At the LDA level, the (100) surface plane of PdPt2Ti2 (P4/mbm) (3.6 Å thick film) shows an electron work function of 4.71 eV. At the HSE06 level, a (001) film of Mg2Zr2Zn (about 10 Å thick (on the ordered crystal's own axes)) shows an electron work function of 2.81 eV. According to r2SCAN, the (100) surface plane of AuRhLa3 (Cmcm) (8.2 Å thick film) has an electron work function of 2.81 eV. At the r2SCAN level, the (110) surface plane of GaMnB (Cmmm) (11.1 Å thick film) shows an electron work function of 4.47 eV. According to HSE06, a slab cut parallel to the (10-11) plane of Pd2Cr2C (thickness t ≈ 7 Å (ordered-cell indices), Fe substitution at the outermost Cr sites) (remark: doubtful) has an electron work function of 4.63 eV. According to HSE12s, the (11-20) surface plane of Nb10Ge7 (P-31m) (7.8 Å thick film) has an electron work function of 4.05 eV. At the PBEsol level, the (001) surface of Sc2TiMnSi2 (P-4m2) (7.0 Å film) shows an electron work function of 2.83 eV. At the r2SCAN+rVV10 level, the (101) surface plane of Zn5La4Ca (P4/mmm) (10.8 Å thick film) shows an electron work function of 3.16 eV. According to HSE06, the (100) surface plane of Ru2TaGe (I4/mmm) (10.3 Å thick film) has an electron work function of 4.61 eV. At the r2SCAN level, the (0001) surface plane of hexagonal Pt3U (5.0 Å thick film) (remark: doubtful) shows an electron work function of 4.41 eV. At the LDA level, a 2D form of TaHfSe2Te2 (P2/m) (2L) shows an electron work function of 4.87 eV. According to r2SCAN, a slab cut parallel to the (100) plane of In2CuPd8 (thickness t ≈ 13 Å (ordered-cell indices), Ag substitution at the outermost In sites) has an electron work function of 4.62 eV. According to PBEsol, the (001) surface plane of ZrMg (P4/nmm) (9.5 Å thick film) has an electron work function of 3.65 eV. According to r2SCAN, the (111) surface plane of In2Ni6N (Fm-3m) (8.7 Å thick film) has an electron work function of 4.82 eV. At the r2SCAN+D3(BJ) level, a 2D form of TaHf3S2Se6 (P2/m) (1 layer thick) shows an electron work function of 5.02 eV. At the r2SCAN level, the (110) surface of Ti3Zn2Ga (P4/mmm) (5.9 Å film) shows an electron work function of 3.91 eV. According to optPBE-vdW, the (11-20) surface plane of Cu2CeLiP2 (P-3m1) (5.9 Å thick film) has an electron work function of 3.78 eV. According to HSE06, the (010) surface plane of Co4IrRu (Amm2) (5.2 Å thick film) (remark: doubtful) has an electron work function of 4.34 eV. At the LDA level, the (10-10) surface plane of NiPtCo2Fe2 (P-3m1) (14.0 Å thick film) shows an electron work function of 4.33 eV. According to PBEsol, the (101) surface plane of Al4Fe5Cr (P4/mmm) (11.0 Å thick film) (remark: doubtful) has an electron work function of 4.11 eV. According to PBEsol, the (10-10) surface plane of InPd4Sc2Y (R-3m) (6.7 Å thick film) has an electron work function of 3.48 eV. At the r2SCAN+SOC level, the (11-20) surface plane of ZnAuMgBa (R3m) (7.0 Å thick film) shows an electron work function of 3.02 eV. At the rev-vdW-DF2 level, the (001) surface plane of B19 PtV (14.2 Å thick film) shows an electron work function of 5.27 eV. According to MS-B86bl, the (110) surface plane of Sn2InAg (P4/mmm) (9.3 Å thick film) has an electron work function of 3.92 eV. According to WC, the (010) surface plane of Co2YLa (Amm2) (8.0 Å thick film) has an electron work function of 2.34 eV. According to r2SCAN, a bismuth atom occupying a tellurium lattice site (next to 2 V and 1 Zr) in a sheet of V2ZrTe6 (1 of 18 replaced) (remark: doubtful) has an electron work function of 5.09 eV. According to r2SCAN+rVV10, the (101) surface plane of ZnTi (P4/mmm) (9.0 Å thick film) has an electron work function of 4.46 eV. According to LDA, the (100) surface of Mg8Bi (I4/mmm) (19.4 Å film) has an electron work function of 3.57 eV. According to HSE06, a sheet of MnAsSe4 (C2/m) (2 layers) (remark: doubtful) has an electron work function of 5.70 eV. According to r2SCAN+D3(BJ)-ATM, the (10-11) surface of Ag2Cu2In (R-3m) (7.5 Å film) has an electron work function of 4.07 eV. According to PBEsol, the (10-10) surface plane of AlHf2B6 (P6/mmm) (18.5 Å thick film) has an electron work function of 4.39 eV. According to LDA, the (11-20) surface of Mo4GaGeC2 (P-6m2) (6.2 Å film) has an electron work function of 4.46 eV.